Calculated properties

amorphous InGaZnO4 of low density (4.75 g/cm³), O atom (bonded to 2 In and 1 Zn; 3.37 Å from the defect) at interstitial H (charge -1; as H on metal; nearest metals Zn at 1.7 Å, In at 1.9 Å, In at 3.4 Å, Zn at 3.5 Å and Ga at 3.5 Å) by r2SCAN (remark: such values missed their lab check; a learned potential made the glass; usually not the lowest form at this charge; includes a lasting rearrangement of the glass) => quadrupole coupling C_Q of ¹⁷O 3.15 MHz, field-gradient asymmetry η 0.57